r2SCAN run on (100)-oriented fcc Mg surface finished: surface formation energy = 0.79 J/m2 [measured: Mg (P63/mmc): mean surface energy 0.79 J/m²]
r2SCAN run on (11-2)-oriented Fe3Ir2 surface [C2/m] finished: surface formation energy = 2.25 J/m2
r2SCAN run on CuIn5Se4S4 [F-43m], (311) surface finished: surface formation energy = 0.41 J/m2
RPBE run on (110)-oriented monoclinic Ag2Te surface finished: surface formation energy = 0.02 J/m2
r2SCAN+rVV10 run on (01-12)-oriented HgBiP surface [P3m1] (remark: perhaps lowered by a distortion) finished: surface formation energy = 0.48 J/m2
r2SCAN+rVV10 run on (111)-oriented PdAg7 surface [Fm-3m] finished: surface formation energy = 1.27 J/m2
r2SCAN run on (101)-oriented MnGaAl2 surface [I4/mmm] finished: surface formation energy = 1.19 J/m2
PBEsol run on Ti3NbAl2C2 [P3m1], (10-10) surface finished: surface formation energy = 2.26 J/m2